Calculated properties

Formula  Symmetry  System  Functional  Result
SnZnTe2  R-3m  on the lattice of PbZnTe2  GGA-PBEsol  mean distance to the nearest neighbour 2.969 Å; mean distance from the Sn site to its 6 nearest neighbours 3.145 Å
ordered Ga0.5Al0.5Sb  R3m, No. 160  +2.25% shear strain between [1-100] and [11-20]  GGA-PBEsol  mean distance to the nearest neighbour 2.647 Å; shortest distance from Sb to its first shell of neighbours 2.645 Å; longest distance from Sb to its first shell of neighbours 2.668 Å
Si2Ta3Zr  Pmc21, No. 26  +3% biaxial strain in the (001) plane, other dimensions held  GGA-PBE  mean distance to the nearest neighbour 2.675 Å; shortest distance from Zr to its first shell of neighbours 2.775 Å; longest distance from Zr to its first shell of neighbours 3.487 Å
AlAsIn2P2  P3m1, No. 156  on the lattice of Ga2AlP2As  GGA-PBE  mean distance to the nearest neighbour 2.390 Å; mean distance from the In site to its 4 nearest neighbours 2.459 Å
NiPtS2  P-3m1, No. 164  on the lattice of PdPtS2  GGA-PBEsol  mean distance to the nearest neighbour 2.511 Å; mean distance from the Ni site to its 8 nearest neighbours 2.581 Å
Fe2MnNi6Pt3  Pmm2, No. 25  +1.5% shear strain between [001] and [100]  GGA-PBEsol  mean distance to the nearest neighbour 2.541 Å; shortest distance from Mn to its first shell of neighbours 2.562 Å; longest distance from Mn to its first shell of neighbours 2.628 Å
GeSi2  P-3m1, No. 164  -3.6% biaxial strain in the (0001) plane, other dimensions held  GGA-PBEsol  mean distance to the nearest neighbour 2.327 Å; shortest distance from Ge to its first shell of neighbours 2.359 Å; longest distance from Ge to its first shell of neighbours 2.364 Å
Ca2K3O6Sb  Fddd, No. 70  -3.6% uniaxial strain along [010], other dimensions held  GGA-PBEsol  mean distance to the nearest neighbour 2.215 Å; shortest distance from Ca to its first shell of neighbours 2.298 Å; longest distance from Ca to its first shell of neighbours 2.440 Å